DFT results

compound & space group & functional & shortest center-to-vertex distance in the Sn coordination polyhedron [Å] & first-shell Sn bond distance (max.) [Å] \\
\hline
WSnO5 & Pm, monoclinic & PBEsol & 1.953 & 2.167 \\
SnSiGe2 & Pm, monoclinic & PBE & 2.634 & 2.701 \\
SnPbSr2O6 & C2/m, monoclinic & PBE & 2.091 & 2.104 \\
HfSnS2Se2 & P2/m & PBE+D3(BJ) & 2.592 & 2.738 \\
Cu4SnSiO8 & P2/m & PBE & 2.044 & 2.212 \\
MgCo2Sn2S2 & C2/m & PBE & 2.749 & 3.027 \\
Sn6Cu5Pt & C2/m, monoclinic & PBEsol & 2.653 & 2.728 \\
Pb2Sn4S3Se3 & P2/m & PBEsol & 2.921 & 2.936 \\
Si7Ge4Sn3 & Cm, monoclinic & PBE & 2.575 & 2.811 \\
SnSi7 & P2_1/m, monoclinic & LDA & 2.486 & 2.679 \\
Sn4Cu3Pt & P2/m, monoclinic & PBE & 2.719 & 2.784 \\
Sn3Pb3S5Se & Cm, monoclinic & PBEsol & 2.726 & 3.169 \\